DFT results

lead monoselenide (No. 225), cation-centered coherent twin boundary (CTB) on (111), spacing between periodic images d = 28 Å | HSE06 on r²SCAN geometries (remark: not checked against measurements; a shift away from the gap comes only from the repetition) | computed band gap narrowing: -0.035 eV | valence band edge relative to the perfect crystal's: -0.050 eV | conduction band edge relative to the perfect crystal's: -0.015 eV
4H-SiC (P63mc), Li on C's site, 4H polytype, quasi-cubic (k) C site, charge +3, Li relaxed off the site, like an interstitial beside a vacancy, no free-carrier scattering, 1e20 defects/cm³ | PBEsol (partly with r²SCAN force constants) + T-matrix and Boltzmann transport (remark: the same calculation in r2SCAN missed its lab check on dopants that give free carriers; the defect's scattering is probably a little low; from a small supercell, whose images affect the defect strongly) | lattice thermal conductivity at 300 K (perpendicular to c): 159 W/(m K) | lattice thermal conductivity at 300 K (along c): 147 W/(m K)
elementary step CH<sub>3</sub>CH* + O* → CH<sub>2</sub>CH* + OH* on W(110) | RPBE//rev-vdW-DF2 (remark: not checked against measurements) | reaction energy (each species adsorbed separately): 0.57 eV
amorphous phosphosilicate with a 1:8 phosphorus-to-silicon atom ratio (represented by Si<sub>32</sub>P<sub>4</sub>O<sub>74</sub>), one Cl2 molecule, transition-state structure in one cell's limiting constriction, whose centre lies 2.1 Å from the nearest atom of the undistorted network, shortest contact 2.73 Å from guest Cl to host O | r²SCAN+rVV10 (remark: the glass is a bond-switching model; what the saddle joins is unconfirmed; the top is approximate, as no saddle converged) | harmonic wavenumber of the guest with the glass held still (highest mode): 540 cm-1 | harmonic wavenumber of the guest with the glass held still (2nd highest mode): 220 cm-1 | harmonic wavenumber of the guest with the glass held still (3rd highest mode): 190 cm-1 | harmonic wavenumber of the guest with the glass held still (4th highest mode): 140 cm-1 | harmonic wavenumber of the guest with the glass held still (5th highest mode): 80 cm-1